DFT results

Compound; Case; Functional; Remark; Eth (thermochemical, 0 K) [eV]
the gas-phase ion-pair formation e⁻ + Ir(OH)3 → Ir(OH)2⁺ + OH⁻ + e⁻; -; PBE0-D3(BJ)//ωB97X-D3(BJ); "not checked against measurements; includes a large, rough spin-orbit shift"; 10.28
the gas-phase ion-pair formation e⁻ + SiCl3(StBu) → SiCl3⁻ + StBu⁺ (rearranged) + e⁻; -; PBE0-D3(BJ)//ωB97X-D3(BJ); not checked against measurements; 7.14
electron-impact ion-pair formation from gas-phase InF2Cl giving InFCl⁺ and F⁻; -; B2GP-PLYP-D3(BJ)//ωB97X-D3(BJ); not checked against measurements; 9.55
gas-phase dissociative electron attachment e⁻ + GeCl3(dmp) → GeCl3⁻ + dmp; dmp: 3-dimethylaminopropyl; PBE0-D3(BJ)//ωB97X-D3(BJ); not checked against measurements; -0.47
gas-phase DI channel e⁻ + AlF2Cl → 2e⁻ + AlFCl⁺ + F; -; r2SCAN-D4//ωB97X-D3(BJ); not checked against measurements; 14.82
the gas-phase ion-pair formation e⁻ + SiCl2(OEt) → SiCl(OEt)⁺ + Cl⁻ + e⁻; -; B2GP-PLYP-D3(BJ)//ωB97X-D3(BJ); not checked against measurements; 8.05
gas-phase dissociative electron attachment e⁻ + InCl3(PMe3) → InCl2(PMe3) + Cl⁻; -; B2GP-PLYP-D3(BJ)//ωB97X-D3(BJ); not checked against measurements; 0.52
reaction AlCl3(CO)(g) + e⁻ → AlCl3⁻(g) + CO⁺(g) + e⁻; -; CCSD(T)//ωB97X-D3(BJ); not checked against measurements; 13.14
the gas-phase dissociative electron attachment e⁻ + CrO2(NH2)2 → CrO2(NH2) + NH2⁻; -; CCSD(T)//ωB97X-D3(BJ); "not checked against measurements; some of this molecule's thresholds have a large triples correction; a structure keeps a stray imaginary mode; spin-contaminated"; 2.28
electron-impact ion-pair formation from gas-phase TiHF3 giving TiHF2⁺ and F⁻; -; ωB97M-V//ωB97X-D3(BJ); not checked against measurements; 11.53
gas-phase dissociative ionization e⁻ + SnMe3F → SnMe2F + CH3⁺ + 2 e⁻; -; B2GP-PLYP-D3(BJ)//ωB97X-D3(BJ); not checked against measurements; 12.68
gas-phase dissociative ionization e⁻ + AlMe2(NEt2) → AlMe(NEt2) + CH3⁺ + 2 e⁻; -; B2GP-PLYP-D3(BJ)//ωB97X-D3(BJ); not checked against measurements; 13.27